Simulation summary

MnTiSe3 [R3m]
functional: rev-vdW-DF2
remark: not the ground state
heat of formation: -0.7 eV atom⁻¹

defect chalcopyrite In2CdSe4
functional: DFT-PBE
G_H: 13.87 GPa
Hill-averaged Young's modulus: 34.98 GPa
c11: 34.31 GPa
c12: 18.02 GPa
c13: 19.49 GPa
c33: 37.46 GPa

MnSe2 [Pa-3], (001) surface, 5.8 Å film
functional: DFT-r2SCAN
remark: not the ground state
work function: 4.8 eV

rhombohedral NbTaLi2O6 [R3]
functional: DFT-HSE06
calculated electronic band gap: 5.6 eV